Simulation summary

With r2SCAN+rVV10, we obtain for Zn2SnTe4 in Pmn21 an atomic volume of 31.8 Å³ per atom.
Calculations on Sc3AlCrN5 in R3m with DFT-r2SCAN yield a maximum atomic magnetic moment μ_max of 2.31 μB, a μ0M of 0.00 T and an energy of the lowest non-ferromagnetic order relative to the ferromagnetic state of -144 meV per magnetic atom.
With HSE06+D3, we obtain for Ge5Se4S in Pnma a theoretical Eg^dir of 1.47 eV and a crystallographic density Dx of 5.14 g/cm3.
Calculations on GdAlO2 in P-3 with DFT-r2SCAN yield a maximum atomic magnetic moment μ_max of 7.27 μB, a μ0M of 0.00 T, a magnitude of the spin polarization at the Fermi level of 0.00 % and an energy of the lowest non-ferromagnetic order relative to the ferromagnetic state of -15 meV per magnetic atom.